Computed values

Sc6Os7Al8Si8 (Fm-3m, no. 225) by DFT-r2SCAN => magnetic moment per atom 0.00 μB/atom
Pb3O2 (Pbcm, no. 57) by r2SCAN+rVV10 => magnetic moment per atom 0.00 μB/atom
Zr2TiO6 (Pbcn, no. 60) by DFT-r2SCAN => magnetic moment per atom 0.00 μB/atom
CoGaGe (P4/nmm, no. 129) by DFT-r2SCAN (remark: the magnetic order is undecided) => magnetic moment per atom 0.00 μB/atom
Zr2Re3Zn (P63/mmc, no. 194) by DFT-r2SCAN => magnetic moment per atom 0.00 μB/atom
Y2MgO4 (P21/c, no. 14) by DFT-r2SCAN => magnetic moment per atom 0.00 μB/atom
La2Yb2Te5 (C2/m, no. 12) by DFT-r2SCAN => magnetic moment per atom 0.00 μB/atom
TiSeF8 (P212121) by r2SCAN+rVV10 => magnetic moment per atom 0.00 μB/atom
Mn2TiO6 (P42/mnm, no. 136) by DFT-HSE06 => magnetic moment per atom 0.00 μB/atom
CaMgGe2 (P21/m) by DFT-r2SCAN => magnetic moment per atom 0.00 μB/atom
Zn5Te3Se2 (P2221) by r2SCAN+rVV10 => magnetic moment per atom 0.00 μB/atom
MoCrC2 (Pmm2, no. 25) by DFT-PBEsol => magnetic moment per atom 0.00 μB/atom
Hf2Zr2Mn6InGa (R-3m) by DFT-r2SCAN (remark: the magnetic order is undecided) => magnetic moment per atom 0.00 μB/atom
Cs3Au3Sn2 (R-3m, no. 166) by DFT-r2SCAN => magnetic moment per atom 0.00 μB/atom
manganese(II) tellurite (Pnma, no. 62) by r2SCAN+U => magnetic moment per atom 0.00 μB/atom
K3SmSb2 (I-42d) by HSEsol (remark: 4f moments left out) => magnetic moment per atom 0.00 μB/atom
SrCuF6 (P-1) by DFT-r2SCAN => magnetic moment per atom 0.00 μB/atom
Ta2SbO7 (C2/c, no. 15) by r2SCAN+rVV10 => magnetic moment per atom 0.00 μB/atom
Ho2CrO5 (C2/c, no. 15) by r2SCAN+U (remark: 4f moments left out) => magnetic moment per atom 0.25 μB/atom
AuMoN (P21/m) by DFT-r2SCAN => magnetic moment per atom 0.00 μB/atom
SrSc2SiO6 (P212121, no. 19) by DFT-r2SCAN => magnetic moment per atom 0.00 μB/atom
SnWO5 (Cmcm, no. 63) by r2SCAN+rVV10 => magnetic moment per atom 0.00 μB/atom
IrV2O7 (C2) by r2SCAN+rVV10 => magnetic moment per atom 0.05 μB/atom
SrAu5Al2As (P21/m) by DFT-r2SCAN => magnetic moment per atom 0.00 μB/atom